DFT results

r²SCAN ΔSCF run on monoclinic HfO2 [P21/c, No. 14], F(i)–S(O) pair, charge -1, on the O site with 3 Hf at 2.04 to 2.14 Å, atom: Hf with 6 O at 2.04 to 2.38 Å, 1 F at 2.14 Å and 1 S at 2.41 Å, 2.1 Å from the defect (remark: such values missed their lab check, which had only other elements; the frozen core may make Hf's shifts 10 to 20% too large) finished: core-level Hf 4f binding-energy shift (relative to the perfect crystal) = -0.51 eV, initial-state part of the Hf 4f shift (relative to the perfect crystal) = -0.34 eV, final-state (screening) part of the Hf 4f shift (relative to the perfect crystal) = -0.17 eV